Ba3MgZn2B3O9F3 in R3 by LDA+U -> energy of mixing from BaZnBO3F and BaMgBO3F in the P-6 structure 1.337 meV/atom